Computed values

With transition-state theory on optB88-vdW//r2SCAN+rVV10, we obtain for H2 adsorbed on non-crystalline SiO2 with 4.1 OH nm⁻², on which O-H* + MoO2Br2 → O-MoO2Br* + HBr has taken place (surface cell area 1.45 nm²) (remark: not checked against measurements; one patch of a glass that a learned potential made; the slab has a lower form) an Arrhenius activation energy of molecular desorption at 250 °C of 0.08 eV, a log10 of the molecular desorption rate constant in s⁻¹ at 150 °C of 12.1, a log10 of the molecular desorption rate constant in s⁻¹ at 250 °C of 12.3, a log10 of the molecular desorption rate constant in s⁻¹ at 350 °C of 12.4 and a log10 of the molecular desorption rate constant in s⁻¹ at 450 °C of 12.4.
Calculations on a pair made of the vacancy and a substitutional Bi impurity in Si-I (N↑ − N↓ equivalent to 1 μB at q = 0 and 2 μB at q = -1) with HSE (remark: the spin is unsure; may be a broken-symmetry spin state; such values missed their lab check) yield a full width at half maximum of the emission band at 0 K for electron capture at charge 0 of 0.09 eV and a PL FWHM (0 K, hole capture, initial charge -1) of 0.09 eV.
With ωB97M-V/SMD//B3LYP-D4 with 12 explicit outer waters, we obtain for [Cu(CH3S)(H2O)4]+ in aqueous media (square pyramidal, doublet, ligand bound by 1 thiol S; ligand, in any protonation state: methanethiolate) (remark: a structure keeps a stray imaginary mode) a total outer-water charge (IAO) of 0.36 e.
With rev-vdW-DF2//r2SCAN+rVV10, we obtain for the reaction Sb (second layer) + Si (top layer) → Sb (top layer) + Si (second layer) (direct exchange between the top two layers; the two bonded atoms swap places directly, with no adatom or vacancy to help) on clean Si(001)-2×1 at an in-plane strain of +3.0% (2.51 nm² supercell) (remark: not checked against measurements; a bare dimer is flat rather than buckled in some state; its electronic state is in doubt; on this stretched face a flat dimer may be lower) a forward reaction barrier, E_a,fwd of 0.81 eV and a reverse activation barrier E_a(rev) of 1.61 eV.
With r²SCAN, we obtain for F on O's site in a stack of monoclinic HfO2(010) between Pt(111) electrodes (in m-HfO2, 9.7 Å from the outermost atomic plane of the electrode at interface 1, coordinated by 3 Hf, 9.4×10¹³ cm⁻²) (remark: one site in one model) a defect charge q for the Fermi level at that of the electrode of 1 e, a defect-to-electrode electron transfer (Bader charge analysis) of 0.39, a Bader effective charge of the F atom (negative = electrons gained) of -0.81 e and a shortest bond length of the F atom, to Hf of 2.16 Å.
With PBEsol (partly with r2SCAN force constants) + T-matrix and Boltzmann transport, we obtain for H in an interstitial position in monoclinic Ga2O3 (defects of charge +1 at 1×10²⁰ cm⁻³, no scattering by free electrons or holes, mean over crystal directions) (remark: the same calculation in r2SCAN missed its lab check on dopants that give free carriers; the defect's scattering is probably a little low; rough, as an atom is too loosely held to be harmonic) a κ_lat(200 K) of 23.3 W m⁻¹ K⁻¹, a κ_lat(400 K) of 11.0 W m⁻¹ K⁻¹ and a κ_lat(600 K) of 7.32 W m⁻¹ K⁻¹.
With LAK on r2SCAN geometries, we obtain for a Zn atom (bonded to 3 O and 1 H; to 4 O without the defect; 1.88 Å from the defect) at an O vacancy holding one H (charge +1; as H on metal; the missing O was bonded to 1 Ga and 3 Zn; nearest metals Ga at 1.7 Å, Zn at 2.0 Å, Zn at 2.3 Å, Zn at 2.6 Å and Ga at 3.8 Å) in amorphous InGaZnO4 of low density (4.75 g/cm³) (remark: such values missed their lab check; a learned potential made the glass) a ⁶⁷Zn quadrupolar coupling constant C_Q of 27.4 MHz.
With LAK on r2SCAN geometries, we obtain for a Ga atom (neighbours O at 1.90, 1.90 and 1.91 Å; H at 1.56 Å; nearest metal Ga at 2.92 Å; 1.56 Å from the defect) at an O vacancy holding one H (charge -1; as H on metal; the missing O was bonded to 1 In and 2 Ga; nearest metals Ga at 1.4 Å, In at 1.9 Å, Ga at 2.1 Å, In at 3.4 Å and Ga at 3.5 Å) in amorphous In-Ga-Zn-O (In:Ga:Zn = 1:4:1) (remark: such values missed their lab check; a learned potential made the glass; metals trap two of the electrons, and in HSE06 such forms are almost never as stable as charge +1) a gallium-71 quadrupolar coupling C_Q of 38.9 MHz and an asymmetry parameter of the nuclear quadrupole interaction of 0.56.